Simulation summary

Q: What does PBEsol give for Ta3Rh (Pm-3n)?
A: The shear elastic modulus is 116 GPa and the Young's modulus E is 300 GPa.

Task: estimate the PBEsol result for Heusler Ni2TiGa (Fm-3m).
Answer: shear elastic modulus 54 GPa and Young's modulus E 149 GPa

Q: What does r²SCAN+U give for Bi2CuFeO6 (R3)?
A: The shear elastic modulus is 57 GPa and the Young's modulus E is 148 GPa.

Q: What does r²SCAN+rVV10 give for Ag3Cd2In3Se8 (P-4)?
A: The shear elastic modulus is 13 GPa and the Young's modulus E is 36 GPa.

Task: estimate the r2SCAN result for HgIn4Sb4Te (R3m).
Answer: shear elastic modulus 21 GPa and Young's modulus E 53 GPa

Task: estimate the r²SCAN+rVV10 result for AgPbBr3 (R3c).
Answer: shear elastic modulus 5 GPa and Young's modulus E 14 GPa

Q: What does r²SCAN+rVV10 give for Ni3Zn (Pm-3m)?
A: The shear elastic modulus is 80 GPa and the Young's modulus E is 211 GPa.

Q: What does r2SCAN give for MnAl3 (I4/mmm)?
A: The shear elastic modulus is 73 GPa and the Young's modulus E is 168 GPa.

Q: What does r2SCAN give for Sc6Ir2O (P2_1/c)?
A: The shear elastic modulus is 35 GPa and the Young's modulus E is 94 GPa.

Q: What does r²SCAN+U give for Ca3FeAlZr2SiO12 (I-42d)?
A: The shear elastic modulus is 70 GPa and the Young's modulus E is 178 GPa.

Task: estimate the r2SCAN result for PtSi2 (Pnnm).
Answer: shear elastic modulus 79 GPa and Young's modulus E 203 GPa

Task: estimate the r2SCAN result for HoZrPt6 (Fm-3m).
Answer: shear elastic modulus 95 GPa and Young's modulus E 250 GPa

Task: estimate the r2SCAN result for Cu24Al7Si (Imm2).
Answer: shear elastic modulus 56 GPa and Young's modulus E 151 GPa

Task: estimate the r2SCAN result for Cs4SrSn3Se9 (R3).
Answer: shear elastic modulus 10 GPa and Young's modulus E 25 GPa

Task: estimate the r²SCAN+rVV10 result for Y4SnN3 (P6_3/mmc).
Answer: shear elastic modulus 88 GPa and Young's modulus E 214 GPa

Task: estimate the r2SCAN result for CuInCr4S8 (F-43m).
Answer: shear elastic modulus 41 GPa and Young's modulus E 107 GPa